Simulation summary

crystal	case	method	remark	result
Ti(CH3CH(CH3)O)3N adsorbed on N/Ti-terminated TiN(100)	-	optB88-vdW//rev-vdW-DF2	the same calculation in rev-vdW-DF2 missed its lab check	formation energy (against Ti(s), CH4(g), H2O(g), NH3(g) and H2(g)) -0.57 eV
wurtzite Al0.75Sc0.25N with 8.33% In on the cation sublattice	zero pressure, one Al32Sc12In4N48 SQS	HSE	-	longitudinal sound speed along c at open circuit 8.77 km/s